Simulation summary

Task: estimate the HSE06 on r2SCAN geometries result for a Zn atom (neighbours O at 1.90, 1.90 and 1.95 Å; nearest metal Zn at 2.99 Å; 2.35 Å from the defect) at an O vacancy (charge +1; the missing O was bonded to 2 Ga and 1 Zn; nearest metals Ga at 1.8 Å, Zn at 2.4 Å, Ga at 3.0 Å, Ga at 3.1 Å and Ga at 3.2 Å) in amorphous Ga-Zn oxide (Ga:Zn = 2:1) (remark: a learned potential made the glass; this form is never the stable one in HSE06).
Answer: integrated s spin density within the atom's PAW sphere 0.002 electrons, p-orbital spin population in the atom's PAW sphere 0.003 electrons and l = 2 spin population in the atom's PAW augmentation sphere 0.004 electrons

Q: What does r2SCAN give for an H atom (neighbours Ga at 1.64 Å (which has 3 O), In at 2.00 Å (4 O); nearest O at 2.61 and 2.70 Å) at an O vacancy holding two H (charge +1; as two H on metals; the missing O was bonded to 2 In and 1 Ga; nearest metals Ga at 1.7 Å, In at 2.0 Å, In at 2.4 Å, Ga at 3.3 Å and Zn at 3.9 Å) in low-density amorphous InGaZnO4 (4.75 g/cm³) (remark: a learned potential made the glass; the structure isn't a minimum in HSE06; this form is never the stable one in HSE06)?
A: The integrated s spin density within the atom's PAW sphere is 0.005 electrons.